Compound  Symmetry  Theory  Result
monoclinic Lu7HfW8O32  C2  HSE06  ρ_calc 10.03 g/cm^3; E_hull (compound itself excluded from the hull) 118 meV/atom
monoclinic Sr8Hf7WN16  C2/m  r²SCANh  ρ_calc 8.76 g/cm^3; E_hull (compound itself excluded from the hull) 77 meV/atom
orthorhombic Nb2Ru5Si3  Cmc21  r2SCAN  ρ_calc 9.08 g/cm^3; cohesive energy per atom 6.43 eV per atom; DOS at the Fermi level 0.459 per eV per atom
tetragonal Th2SnN2  I4/mmm  r2SCAN  ρ_calc 8.62 g/cm^3; E_hull (compound itself excluded from the hull) 7 meV/atom; cohesive energy per atom 6.49 eV per atom; DOS at the Fermi level 0.50 per eV per atom
tetragonal CdBe4Te5  I-4  r2SCAN  ρ_calc 5.27 g/cm^3; E_hull (compound itself excluded from the hull) 26 meV/atom; cohesive energy per atom 3.22 eV per atom
Nd2CuIn3  P3m1  r2SCAN  ρ_calc 7.59 g/cm^3; E_hull (compound itself excluded from the hull) 7 meV/atom; DOS at the Fermi level 0.14 per eV per atom
Ti5NbMn4  P4/mmm  r2SCAN  ρ_calc 6.36 g/cm^3; E_hull (compound itself excluded from the hull) 19 meV/atom; cohesive energy per atom 4.36 eV per atom; DOS at the Fermi level 0.86 per eV per atom
tetragonal Ir2ZnSi  P4/mmm  r2SCAN  ρ_calc 14.87 g/cm^3; E_hull (compound itself excluded from the hull) 45 meV/atom; cohesive energy per atom 5.59 eV per atom; DOS at the Fermi level 0.32 per eV per atom
rhombohedral CdAl4As4S  R3m  r²SCAN+rVV10  ρ_calc 3.97 g/cm^3; E_hull (compound itself excluded from the hull) -11 meV/atom; cohesive energy per atom 3.82 eV per atom
cubic La3Ga  Pm-3m  r2SCAN  ρ_calc 6.73 g/cm^3; E_hull (compound itself excluded from the hull) 72 meV/atom; cohesive energy per atom 3.97 eV per atom; DOS at the Fermi level 1.44 per eV per atom
orthorhombic ZrAu3  Pmmn  r2SCAN  ρ_calc 15.51 g/cm^3; E_hull (compound itself excluded from the hull) -19 meV/atom; cohesive energy per atom 4.54 eV per atom; DOS at the Fermi level 0.49 per eV per atom
tetragonal CeAg2Si2  I4/mmm  r2SCAN  ρ_calc 7.10 g/cm^3; E_hull (compound itself excluded from the hull) -16 meV/atom; cohesive energy per atom 4.26 eV per atom; DOS at the Fermi level 0.29 per eV per atom